Q: What does rev-vdW-DF2 give for RhI adsorbed on the Al/Rh termination of RhAl(110)?
A: The shortest Rh–Al bond length between adsorbate and surface is 2.31 Å, the nearest-neighbour distance from adsorbate Rh to surface Rh is 2.79 Å, the shortest I–Rh bond length between adsorbate and surface is 2.83 Å and the length of the Rh–I bond in the adsorbed state is 2.68 Å.